Computed values

According to PET-OMat-S (machine-learned potential), orthorhombic ZnGa₂S₄ (zinc thiogallate) (No. 66) has an atomic volume of 20.4 Å³ per atom.
According to r2SCAN+D4, hexagonal GaBNSb (No. 187) has an atomic volume of 19.0 Å³ per atom.